DFT results

r²SCAN + SOC gives hole transport in tetragonal Cu2MgSnSe4 (space group I-42m) (remark: The undoped crystal's own electrons and holes change the coefficient by 10 μV/K or more up to 10¹⁸ per cm³ at 300 K, up to 10¹⁹ at 600 K and up to 10²⁰ at 900 K, and the second set's often at heavier doping and lower temperature too. Those values, of which some even have their sign reversed, hang on the gap, and on giving electrons and holes the same relaxation time. r2SCAN usually makes a gap too narrow. HSE06 gives these bands a gap of 0.91 eV) a Seebeck coefficient at 900 K (doping 1e+18 per cm³) of -75 μV/K, a Seebeck coefficient at 900 K (doping 1e+19 per cm³) of 4 μV/K, a Seebeck coefficient at 900 K (doping 1e+20 per cm³) of 303 μV/K and a Seebeck coefficient at 900 K (doping 1e+21 per cm³) of 171 μV/K.
r²SCAN + SOC predicts that electrons in the conduction band of L12 TiPt3 (remark: The undoped crystal's own electrons and holes change the coefficient by 10 μV/K or more up to 10²¹ per cm³ at 300 K, up to 10²¹ at 600 K and up to 10²¹ at 900 K, and the second set's often at heavier doping and lower temperature too. Those values hang on the overlap, and on giving electrons and holes the same relaxation time. HSE06 gives these bands no gap) has a Seebeck coefficient at 900 K (doping 1e+18 per cm³) of -20 μV/K, a Seebeck coefficient at 900 K (doping 1e+19 per cm³) of -20 μV/K, a Seebeck coefficient at 900 K (doping 1e+20 per cm³) of -21 μV/K and a Seebeck coefficient at 900 K (doping 1e+21 per cm³) of -34 μV/K.
HSE06 + SOC predicts that hole transport in margarite (CaAl4Si2O10(OH)2) (remark: The holes are so heavy that they may hop rather than move in bands, which the calculation assumes) has a Seebeck coefficient at 900 K (doping 1e+18 per cm³) of 838 μV/K, a Seebeck coefficient at 900 K (doping 1e+19 per cm³) of 639 μV/K, a Seebeck coefficient at 900 K (doping 1e+20 per cm³) of 441 μV/K and a Seebeck coefficient at 900 K (doping 1e+21 per cm³) of 241 μV/K.
r²SCAN + SOC gives hole transport in 8H-ZnS a Seebeck coefficient at 900 K (doping 1e+20 per cm³) of 334 μV/K.
HSE06 + SOC gives electrons in the conduction band of tetragonal AgCuAl2Te4 (space group I-4) a Seebeck coefficient at 900 K (doping 1e+18 per cm³) of -522 μV/K, a Seebeck coefficient at 900 K (doping 1e+19 per cm³) of -338 μV/K, a Seebeck coefficient at 900 K (doping 1e+20 per cm³) of -212 μV/K and a Seebeck coefficient at 900 K (doping 1e+21 per cm³) of -125 μV/K.
r²SCAN + SOC predicts that hole transport in triclinic Cu2ZnSnSe3S (space group P1) (remark: The undoped crystal's own electrons and holes change the coefficient by 10 μV/K or more up to 10¹⁸ per cm³ at 300 K, up to 10¹⁹ at 600 K and up to 10²⁰ at 900 K, and the second set's often at heavier doping and lower temperature too. Those values, of which some even have their sign reversed, hang on the gap, and on giving electrons and holes the same relaxation time. r2SCAN usually makes a gap too narrow. HSE06 gives these bands a gap of 0.86 eV) has a Seebeck coefficient at 900 K (doping 1e+18 per cm³) of -79 μV/K, a Seebeck coefficient at 900 K (doping 1e+19 per cm³) of 7 μV/K, a Seebeck coefficient at 900 K (doping 1e+20 per cm³) of 295 μV/K and a Seebeck coefficient at 900 K (doping 1e+21 per cm³) of 160 μV/K.
HSE06 + SOC predicts that electrons in the conduction band of monoclinic BaAl4O7 (space group C2/c) has a Seebeck coefficient at 900 K (doping 1e+18 per cm³) of -528 μV/K, a Seebeck coefficient at 900 K (doping 1e+19 per cm³) of -331 μV/K and a Seebeck coefficient at 900 K (doping 1e+20 per cm³) of -150 μV/K.
r²SCAN + SOC predicts that electrons in the conduction band of trigonal Zn2GeF6 (space group P-31m) has a Seebeck coefficient at 900 K (doping 1e+18 per cm³) of -585 μV/K, a Seebeck coefficient at 900 K (doping 1e+19 per cm³) of -388 μV/K, a Seebeck coefficient at 900 K (doping 1e+20 per cm³) of -200 μV/K and a Seebeck coefficient at 900 K (doping 1e+21 per cm³) of -78 μV/K.
HSE06 + SOC predicts that electrons in the conduction band of double perovskite Ba2CaTeO6 has a Seebeck coefficient at 900 K (doping 1e+18 per cm³) of -536 μV/K, a Seebeck coefficient at 900 K (doping 1e+19 per cm³) of -340 μV/K and a Seebeck coefficient at 900 K (doping 1e+20 per cm³) of -159 μV/K.
r²SCAN + SOC gives electrons in the conduction band of hexagonal BaTiSe3 (space group P63/mmc) (remark: The undoped crystal's own electrons and holes change the coefficient by 10 μV/K or more up to 10²⁰ per cm³ at 300 K, up to 10²¹ at 600 K and up to 10²¹ at 900 K, and the second set's often at heavier doping and lower temperature too. Those values, of which some even have their sign reversed, hang on the overlap, and on giving electrons and holes the same relaxation time. r2SCAN can close a real gap. HSE06 gives these bands no gap) a Seebeck coefficient at 900 K (doping 1e+18 per cm³) of 13 μV/K, a Seebeck coefficient at 900 K (doping 1e+19 per cm³) of 13 μV/K, a Seebeck coefficient at 900 K (doping 1e+20 per cm³) of 8 μV/K and a Seebeck coefficient at 900 K (doping 1e+21 per cm³) of -17 μV/K.
r²SCAN + SOC gives electrons in the conduction band of hexagonal SrGaPO (space group P63mc) a Seebeck coefficient at 900 K (doping 1e+18 per cm³) of -684 μV/K, a Seebeck coefficient at 900 K (doping 1e+19 per cm³) of -486 μV/K, a Seebeck coefficient at 900 K (doping 1e+20 per cm³) of -291 μV/K and a Seebeck coefficient at 900 K (doping 1e+21 per cm³) of -117 μV/K.
HSE06 + SOC gives electrons in the conduction band of monoclinic BaSb2B4O12 (space group C2/c) a Seebeck coefficient at 900 K (doping 1e+18 per cm³) of -591 μV/K, a Seebeck coefficient at 900 K (doping 1e+19 per cm³) of -394 μV/K, a Seebeck coefficient at 900 K (doping 1e+20 per cm³) of -205 μV/K and a Seebeck coefficient at 900 K (doping 1e+21 per cm³) of -53 μV/K.
HSE06 + SOC predicts that electrons in the conduction band of orthorhombic CsZn2HP2O8 (space group Cmce) has a Seebeck coefficient at 900 K (doping 1e+18 per cm³) of -549 μV/K, a Seebeck coefficient at 900 K (doping 1e+19 per cm³) of -352 μV/K and a Seebeck coefficient at 900 K (doping 1e+20 per cm³) of -167 μV/K.
HSE06 + SOC predicts that electrons in the conduction band of tetragonal Sr5Bi2O2 (space group P4/mmm) has a Seebeck coefficient at 900 K (doping 1e+18 per cm³) of -364 μV/K, a Seebeck coefficient at 900 K (doping 1e+19 per cm³) of -291 μV/K and a Seebeck coefficient at 900 K (doping 1e+20 per cm³) of -123 μV/K.
r²SCAN + SOC gives electrons in the conduction band of monoclinic ZrAsO4 (space group Cm) a Seebeck coefficient at 900 K (doping 1e+18 per cm³) of -748 μV/K, a Seebeck coefficient at 900 K (doping 1e+19 per cm³) of -550 μV/K, a Seebeck coefficient at 900 K (doping 1e+20 per cm³) of -352 μV/K and a Seebeck coefficient at 900 K (doping 1e+21 per cm³) of -159 μV/K.
HSE06 + SOC gives hole transport in orthorhombic RbGaCl4 (space group Pnma) (remark: The holes are so heavy that they may hop rather than move in bands, which the calculation assumes) a Seebeck coefficient at 900 K (doping 1e+18 per cm³) of 840 μV/K, a Seebeck coefficient at 900 K (doping 1e+19 per cm³) of 642 μV/K, a Seebeck coefficient at 900 K (doping 1e+20 per cm³) of 444 μV/K and a Seebeck coefficient at 900 K (doping 1e+21 per cm³) of 246 μV/K.
r²SCAN + SOC predicts that electrons in the conduction band of tetragonal Pr2O2Te (space group I4/mmm) has a Seebeck coefficient at 900 K (doping 1e+18 per cm³) of -796 μV/K, a Seebeck coefficient at 900 K (doping 1e+19 per cm³) of -598 μV/K, a Seebeck coefficient at 900 K (doping 1e+20 per cm³) of -399 μV/K and a Seebeck coefficient at 900 K (doping 1e+21 per cm³) of -194 μV/K.
HSE06 + SOC gives electrons in the conduction band of orthorhombic Na2Te2O7 (space group Imma) a Seebeck coefficient at 900 K (doping 1e+18 per cm³) of -534 μV/K, a Seebeck coefficient at 900 K (doping 1e+19 per cm³) of -338 μV/K and a Seebeck coefficient at 900 K (doping 1e+20 per cm³) of -156 μV/K.
HSE06 + SOC predicts that hole transport in monoclinic C8H6Br2HgN4 (space group P21/c) has a Seebeck coefficient at 900 K (doping 1e+18 per cm³) of 709 μV/K, a Seebeck coefficient at 900 K (doping 1e+19 per cm³) of 511 μV/K, a Seebeck coefficient at 900 K (doping 1e+20 per cm³) of 314 μV/K and a Seebeck coefficient at 900 K (doping 1e+21 per cm³) of 129 μV/K.
HSE06 + SOC predicts that holes in HgCd2Te2Se (space group Cmc21) has a Seebeck coefficient at 900 K (doping 1e+18 per cm³) of 500 μV/K, a Seebeck coefficient at 900 K (doping 1e+19 per cm³) of 426 μV/K, a Seebeck coefficient at 900 K (doping 1e+20 per cm³) of 236 μV/K and a Seebeck coefficient at 900 K (doping 1e+21 per cm³) of 82 μV/K.
HSE06 + SOC predicts that hole transport in orthorhombic CdGaON (space group Pca21) has a Seebeck coefficient at 900 K (doping 1e+18 per cm³) of 740 μV/K, a Seebeck coefficient at 900 K (doping 1e+19 per cm³) of 542 μV/K, a Seebeck coefficient at 900 K (doping 1e+20 per cm³) of 345 μV/K and a Seebeck coefficient at 900 K (doping 1e+21 per cm³) of 156 μV/K.
r²SCAN + SOC gives hole transport in tetragonal ordered MgTe0.5Se0.5 (space group I-42d) a Seebeck coefficient at 900 K (doping 1e+18 per cm³) of 755 μV/K, a Seebeck coefficient at 900 K (doping 1e+19 per cm³) of 557 μV/K, a Seebeck coefficient at 900 K (doping 1e+20 per cm³) of 360 μV/K and a Seebeck coefficient at 900 K (doping 1e+21 per cm³) of 174 μV/K.
HSE06 + SOC gives electrons in the conduction band of monoclinic Pd3Bi2S2 (space group C2/m) a Seebeck coefficient at 900 K (doping 1e+18 per cm³) of -12 μV/K, a Seebeck coefficient at 900 K (doping 1e+19 per cm³) of -12 μV/K, a Seebeck coefficient at 900 K (doping 1e+20 per cm³) of -12 μV/K and a Seebeck coefficient at 900 K (doping 1e+21 per cm³) of -7 μV/K.
HSE06 + SOC predicts that electrons in the conduction band of rhombohedral Bi2Ge3Se6 (space group R3m) has a Seebeck coefficient at 900 K (doping 1e+18 per cm³) of -10 μV/K, a Seebeck coefficient at 900 K (doping 1e+19 per cm³) of -10 μV/K, a Seebeck coefficient at 900 K (doping 1e+20 per cm³) of -12 μV/K and a Seebeck coefficient at 900 K (doping 1e+21 per cm³) of -26 μV/K.
HSE06 + SOC gives hole transport in tetragonal CdBeTe2 (space group I-42d) a Seebeck coefficient at 900 K (doping 1e+18 per cm³) of 614 μV/K, a Seebeck coefficient at 900 K (doping 1e+19 per cm³) of 416 μV/K, a Seebeck coefficient at 900 K (doping 1e+20 per cm³) of 228 μV/K and a Seebeck coefficient at 900 K (doping 1e+21 per cm³) of 87 μV/K.
HSE06 + SOC predicts that electrons in MoO3 (space group Cmcm) has a Seebeck coefficient at 900 K (doping 1e+18 per cm³) of -565 μV/K, a Seebeck coefficient at 900 K (doping 1e+19 per cm³) of -390 μV/K, a Seebeck coefficient at 900 K (doping 1e+20 per cm³) of -200 μV/K and a Seebeck coefficient at 900 K (doping 1e+21 per cm³) of -54 μV/K.
r²SCAN + SOC gives electrons in the conduction band of sillimanite (Al2SiO5) (space group Pnma) a Seebeck coefficient at 900 K (doping 1e+18 per cm³) of -528 μV/K, a Seebeck coefficient at 900 K (doping 1e+19 per cm³) of -332 μV/K and a Seebeck coefficient at 900 K (doping 1e+20 per cm³) of -151 μV/K.
r²SCAN + SOC predicts that electrons in the conduction band of triclinic NbS3 (remark: The undoped crystal's own electrons and holes change the coefficient by 10 μV/K or more up to 10¹⁹ per cm³ at 600 K and up to 10²⁰ at 900 K, and the second set's often at heavier doping and lower temperature too. Those values hang on the gap, and on giving electrons and holes the same relaxation time. r2SCAN usually makes a gap too narrow. HSE06 gives these bands a gap of 1.09 eV) has a Seebeck coefficient at 900 K (doping 1e+18 per cm³) of -247 μV/K, a Seebeck coefficient at 900 K (doping 1e+19 per cm³) of -271 μV/K, a Seebeck coefficient at 900 K (doping 1e+20 per cm³) of -269 μV/K and a Seebeck coefficient at 900 K (doping 1e+21 per cm³) of -118 μV/K.
HSE06 + SOC predicts that hole transport in monoclinic ZnScF5 (space group C2/c) has a Seebeck coefficient at 900 K (doping 1e+18 per cm³) of 791 μV/K, a Seebeck coefficient at 900 K (doping 1e+19 per cm³) of 593 μV/K, a Seebeck coefficient at 900 K (doping 1e+20 per cm³) of 395 μV/K and a Seebeck coefficient at 900 K (doping 1e+21 per cm³) of 199 μV/K.
HSE06 + SOC gives hole transport in sodalite-type Sr4Al6WO16 (space group I-43m) a Seebeck coefficient at 900 K (doping 1e+18 per cm³) of 718 μV/K, a Seebeck coefficient at 900 K (doping 1e+19 per cm³) of 520 μV/K, a Seebeck coefficient at 900 K (doping 1e+20 per cm³) of 323 μV/K and a Seebeck coefficient at 900 K (doping 1e+21 per cm³) of 139 μV/K.
HSE06 + SOC predicts that electrons in the conduction band of monoclinic C8H10K4O13 (space group C2) (remark: The electrons are so heavy that they may hop rather than move in bands, which the calculation assumes) has a Seebeck coefficient at 900 K (doping 1e+18 per cm³) of -779 μV/K, a Seebeck coefficient at 900 K (doping 1e+19 per cm³) of -581 μV/K, a Seebeck coefficient at 900 K (doping 1e+20 per cm³) of -382 μV/K and a Seebeck coefficient at 900 K (doping 1e+21 per cm³) of -182 μV/K.
r²SCAN + SOC gives electrons in the conduction band of trigonal ZrP2O6F2 (space group P-3m1) a Seebeck coefficient at 900 K (doping 1e+18 per cm³) of -709 μV/K, a Seebeck coefficient at 900 K (doping 1e+19 per cm³) of -511 μV/K, a Seebeck coefficient at 900 K (doping 1e+20 per cm³) of -314 μV/K and a Seebeck coefficient at 900 K (doping 1e+21 per cm³) of -138 μV/K.